Simulation summary

According to a collision-limit estimate on r2SCAN-D4//PBE0-D3(BJ), the gas-phase reaction ZnMeEt → ZnEt + Me (remark: not checked against measurements) has a log10 of an upper bound on the high-pressure rate constant in s⁻¹ (200 °C) of -13.2, a log10 of an upper bound on the high-pressure rate constant in s⁻¹ (300 °C) of -7.7 and a log10 of an upper bound on the high-pressure rate constant in s⁻¹ (400 °C) of -3.9.
According to a collision-limit estimate on ωB97M-V//PBE0-D3(BJ), the gas-phase reaction HfCp2Cl2 → HfCpCl2 + Cp (remark: not checked against measurements) has a log10 of an upper bound on the high-pressure rate constant in s⁻¹ (200 °C) of -21.6, a log10 of an upper bound on the high-pressure rate constant in s⁻¹ (300 °C) of -14.3 and a log10 of an upper bound on the high-pressure rate constant in s⁻¹ (400 °C) of -9.1.
At the a collision-limit estimate on PBE0-D3(BJ) level, the gas-phase reaction GeH2(NCMe) → GeH2 + MeCN (NCMe: acetonitrile) (remark: not checked against measurements) shows a log10 of an upper bound on the high-pressure rate constant in s⁻¹ (200 °C) of 7.7, a log10 of an upper bound on the high-pressure rate constant in s⁻¹ (300 °C) of 9.1 and a log10 of an upper bound on the high-pressure rate constant in s⁻¹ (400 °C) of 10.1.
At the a collision-limit estimate on ωB97M-V//PBE0-D3(BJ) level, the gas-phase reaction GaBr3(NMe3) → GaBr3 + NMe3 (remark: not checked against measurements) shows a log10 of an upper bound on the high-pressure rate constant in s⁻¹ (200 °C) of 2.2, a log10 of an upper bound on the high-pressure rate constant in s⁻¹ (300 °C) of 5.1 and a log10 of an upper bound on the high-pressure rate constant in s⁻¹ (400 °C) of 7.1.
According to a collision-limit estimate on ωB97M-V//PBE0-D3(BJ), the gas-phase reaction TeMe(NiPr2) → TeMe + NiPr2 (remark: not checked against measurements; spin-orbit coupling is treated only roughly) has a log10 of an upper bound on the high-pressure rate constant in s⁻¹ (200 °C) of 1.3, a log10 of an upper bound on the high-pressure rate constant in s⁻¹ (300 °C) of 4.4 and a log10 of an upper bound on the high-pressure rate constant in s⁻¹ (400 °C) of 6.6.
At the a collision-limit estimate on ωB97M(2)//PBE0-D3(BJ) level, the gas-phase reaction V(tBu)4 → V(tBu)3 + tBu (remark: not checked against measurements) shows a log10 of an upper bound on the high-pressure rate constant in s⁻¹ (200 °C) of 4.1, a log10 of an upper bound on the high-pressure rate constant in s⁻¹ (300 °C) of 7.0 and a log10 of an upper bound on the high-pressure rate constant in s⁻¹ (400 °C) of 9.1.
According to a collision-limit estimate on ωB97M-V//PBE0-D3(BJ), the gas-phase reaction Zn(OtBu)2 → Zn(OtBu) + OtBu (remark: not checked against measurements) has a log10 of an upper bound on the high-pressure rate constant in s⁻¹ (200 °C) of -19.9, a log10 of an upper bound on the high-pressure rate constant in s⁻¹ (300 °C) of -12.9 and a log10 of an upper bound on the high-pressure rate constant in s⁻¹ (400 °C) of -8.0.
At the a collision-limit estimate on ωB97M-V//PBE0-D3(BJ) level, the gas-phase reaction GeCl3(OEt) → GeCl3 + OEt (remark: not checked against measurements) shows a log10 of an upper bound on the high-pressure rate constant in s⁻¹ (200 °C) of -18.6, a log10 of an upper bound on the high-pressure rate constant in s⁻¹ (300 °C) of -11.8 and a log10 of an upper bound on the high-pressure rate constant in s⁻¹ (400 °C) of -7.1.
According to a collision-limit estimate on r2SCAN-D4//PBE0-D3(BJ), the gas-phase reaction NiCl2(tmeda) → NiCl(tmeda) + Cl (tmeda: tetramethylethylenediamine) (remark: not checked against measurements) has a log10 of an upper bound on the high-pressure rate constant in s⁻¹ (200 °C) of -23.6, a log10 of an upper bound on the high-pressure rate constant in s⁻¹ (300 °C) of -16.5 and a log10 of an upper bound on the high-pressure rate constant in s⁻¹ (400 °C) of -11.5.
At the a collision-limit estimate on ωB97M-V//PBE0-D3(BJ) level, the gas-phase reaction B(SiCl3)Cl2 → BCl2 + SiCl3 (remark: not checked against measurements) shows a log10 of an upper bound on the high-pressure rate constant in s⁻¹ (200 °C) of -22.5, a log10 of an upper bound on the high-pressure rate constant in s⁻¹ (300 °C) of -15.3 and a log10 of an upper bound on the high-pressure rate constant in s⁻¹ (400 °C) of -10.3.
According to a collision-limit estimate on ωB97M-V//PBE0-D3(BJ), the gas-phase reaction TiCl3(OAc) → TiCl3 + OAc (remark: not checked against measurements) has a log10 of an upper bound on the high-pressure rate constant in s⁻¹ (200 °C) of -22.2, a log10 of an upper bound on the high-pressure rate constant in s⁻¹ (300 °C) of -15.0 and a log10 of an upper bound on the high-pressure rate constant in s⁻¹ (400 °C) of -10.0.
At the a collision-limit estimate on PBE0-D3(BJ) level, the gas-phase reaction TeMe(NHtBu) → TeMe + NHtBu (remark: not checked against measurements; spin-orbit coupling is treated only roughly) shows a log10 of an upper bound on the high-pressure rate constant in s⁻¹ (200 °C) of -2.5, a log10 of an upper bound on the high-pressure rate constant in s⁻¹ (300 °C) of 1.2 and a log10 of an upper bound on the high-pressure rate constant in s⁻¹ (400 °C) of 3.9.
At the a collision-limit estimate on r2SCAN-D4//PBE0-D3(BJ) level, the gas-phase reaction Ga(acnac)3 → Ga(acnac)2 + acnac (acnac: 4-methylamino-3-penten-2-onato) (remark: not checked against measurements; the program warned about an electronic state) shows a log10 of an upper bound on the high-pressure rate constant in s⁻¹ (200 °C) of -14.3, a log10 of an upper bound on the high-pressure rate constant in s⁻¹ (300 °C) of -7.9 and a log10 of an upper bound on the high-pressure rate constant in s⁻¹ (400 °C) of -3.5.
At the a collision-limit estimate on PBE0-D3(BJ) level, the gas-phase reaction [AlF3]2 → 2 AlF3 (remark: not checked against measurements) shows a log10 of an upper bound on the high-pressure rate constant in s⁻¹ (200 °C) of -3.7, a log10 of an upper bound on the high-pressure rate constant in s⁻¹ (300 °C) of 0.1 and a log10 of an upper bound on the high-pressure rate constant in s⁻¹ (400 °C) of 2.8.
At the a collision-limit estimate on ωB97M-V//PBE0-D3(BJ) level, the gas-phase reaction NbCl5(NMe3) → NbCl5 + NMe3 (remark: not checked against measurements) shows a log10 of an upper bound on the high-pressure rate constant in s⁻¹ (200 °C) of 9.1, a log10 of an upper bound on the high-pressure rate constant in s⁻¹ (300 °C) of 10.8 and a log10 of an upper bound on the high-pressure rate constant in s⁻¹ (400 °C) of 12.0.
At the a collision-limit estimate on CCSD(T)//PBE0-D3(BJ) level, the gas-phase reaction Ti(NMe2)3(OMe) → Ti(NMe2)3 + OMe (remark: not checked against measurements) shows a log10 of an upper bound on the high-pressure rate constant in s⁻¹ (200 °C) of -32.2, a log10 of an upper bound on the high-pressure rate constant in s⁻¹ (300 °C) of -23.4 and a log10 of an upper bound on the high-pressure rate constant in s⁻¹ (400 °C) of -17.2.
At the a collision-limit estimate on ωB97M-V//PBE0-D3(BJ) level, the gas-phase reaction SeCl(SMe) → SeCl + SMe (remark: not checked against measurements) shows a log10 of an upper bound on the high-pressure rate constant in s⁻¹ (200 °C) of -8.4, a log10 of an upper bound on the high-pressure rate constant in s⁻¹ (300 °C) of -3.9 and a log10 of an upper bound on the high-pressure rate constant in s⁻¹ (400 °C) of -0.8.
At the a collision-limit estimate on CCSD(T)//PBE0-D3(BJ) level, the gas-phase reaction CuBr2 → CuBr + Br (remark: not checked against measurements; a large T1 diagnostic; the program warned about an electronic state) shows a log10 of an upper bound on the high-pressure rate constant in s⁻¹ (200 °C) of -4.9, a log10 of an upper bound on the high-pressure rate constant in s⁻¹ (300 °C) of -1.2 and a log10 of an upper bound on the high-pressure rate constant in s⁻¹ (400 °C) of 1.4.
At the a collision-limit estimate on ωB97M(2)//PBE0-D3(BJ) level, the gas-phase reaction SnCl3(O2CH) → SnCl3 + O2CH (remark: not checked against measurements) shows a log10 of an upper bound on the high-pressure rate constant in s⁻¹ (200 °C) of -20.7, a log10 of an upper bound on the high-pressure rate constant in s⁻¹ (300 °C) of -13.7 and a log10 of an upper bound on the high-pressure rate constant in s⁻¹ (400 °C) of -8.8.
According to a collision-limit estimate on r2SCAN-D4//PBE0-D3(BJ), the gas-phase reaction ScCp2(SMe) → ScCp2 + SMe (remark: not checked against measurements) has a log10 of an upper bound on the high-pressure rate constant in s⁻¹ (200 °C) of -18.6, a log10 of an upper bound on the high-pressure rate constant in s⁻¹ (300 °C) of -12.0 and a log10 of an upper bound on the high-pressure rate constant in s⁻¹ (400 °C) of -7.4.
At the a collision-limit estimate on PBE0-D3(BJ) level, the gas-phase reaction SiF3(OMe) → SiF3 + OMe (remark: not checked against measurements) shows a log10 of an upper bound on the high-pressure rate constant in s⁻¹ (200 °C) of -35.7, a log10 of an upper bound on the high-pressure rate constant in s⁻¹ (300 °C) of -26.2 and a log10 of an upper bound on the high-pressure rate constant in s⁻¹ (400 °C) of -19.5.
At the a collision-limit estimate on ωB97M(2)//PBE0-D3(BJ) level, the gas-phase reaction IrCp(CO)(py) → IrCp(py) + CO (py: pyridine) (remark: not checked against measurements) shows a log10 of an upper bound on the high-pressure rate constant in s⁻¹ (200 °C) of 5.5, a log10 of an upper bound on the high-pressure rate constant in s⁻¹ (300 °C) of 7.5 and a log10 of an upper bound on the high-pressure rate constant in s⁻¹ (400 °C) of 8.9.
According to a collision-limit estimate on PBE0-D3(BJ), the gas-phase reaction Cu(acac)(NMe3) → Cu(acac) + NMe3 (acac: acetylacetonato) (remark: not checked against measurements) has a log10 of an upper bound on the high-pressure rate constant in s⁻¹ (200 °C) of 5.1, a log10 of an upper bound on the high-pressure rate constant in s⁻¹ (300 °C) of 7.4 and a log10 of an upper bound on the high-pressure rate constant in s⁻¹ (400 °C) of 9.1.
According to a collision-limit estimate on r2SCAN-D4//PBE0-D3(BJ), the gas-phase reaction Hf(NHMe)4 → Hf(NHMe)3 + NHMe (remark: not checked against measurements) has a log10 of an upper bound on the high-pressure rate constant in s⁻¹ (200 °C) of -22.9, a log10 of an upper bound on the high-pressure rate constant in s⁻¹ (300 °C) of -15.6 and a log10 of an upper bound on the high-pressure rate constant in s⁻¹ (400 °C) of -10.5.